Simulation summary

ZnGeN2 (R-3m), -2.4% biaxial strain in the (0001) plane by RPBE → mean electron mass 0.35 electron masses
rock-salt NaBr (Fm-3m), at 2 GPa by PBE → mean electron mass 0.31 electron masses
AlBN$_{2}$ (P-4m2, tetragonal), -2% biaxial strain in the (110) plane by r²SCAN → mean electron mass 0.40 electron masses
cristobalite-like boron orthophosphate by r²SCAN → mean electron mass 0.56 electron masses
GaAl2PAs2 (Cm) by r²SCAN (remark: doubtful) → mean electron mass 0.33 electron masses
rock-salt BaS (Fm-3m) by r²SCAN → mean electron mass 0.44 electron masses
gallium monophosphide, -1.6% biaxial strain in the (001) plane by PBE → mean electron mass 0.31 electron masses [lab value: unstrained GaP (F-43m): electron mass 0.34 m_e (minimum on [100] axis, liquid-helium temperature)]
zinc-blende ZnS by AM05 → mean electron mass 0.17 electron masses [lab value: electron mass 0.34 m_e (zincblende, average mass at zone centre)]
B1 calcium monosulfide, at 2 GPa by LDA → mean electron mass 0.36 electron masses
cubic tripotassium bismuthide (Fm-3m, cubic), at 1.5 GPa by GLLB-SC → mean electron mass 0.17 electron masses
MgZnSSe (P3m1, trigonal) by revPBE → mean electron mass 0.18 electron masses
beta-trilithium antimonide, +0.8% uniaxial strain along [110] by PBE → mean electron mass 0.37 electron masses